| Formula | System | Theory | Remark | Quadrupole interaction constant C_Q of the ⁷¹Ga nucleus [MHz] | Asymmetry η_Q of the quadrupole coupling tensor |
|---|---|---|---|---|---|
| a-InGaZnO4 at a low density of 5.24 g/cm³ | Ga atom (bonded to 4 O; 3.72 Å from the defect) at an O vacancy (charge +2; the missing O was bonded to 2 In and 2 Zn; nearest metals In at 2.4 Å, Zn at 2.4 Å, Zn at 2.5 Å, In at 2.7 Å and Ga at 3.4 Å) | r2SCAN meta-GGA | such values missed their lab check; a learned potential made the glass | 22.5 | 0.59 |